* O vacancy holding one H in amorphous In-Zn oxide (In:Zn = 1:5), charge 0, H coordinated by 2 In (1.81 Å, 1.92 Å), nearest-neighbour O of H at 2.75 Å: r2SCAN meta-GGA (remark: a learned potential made the glass) Bader charge of H -0.44 e